At the r2SCAN meta-GGA level, CdZn2O3 [P3m1] shows a volume of 13.3 Å³/atom.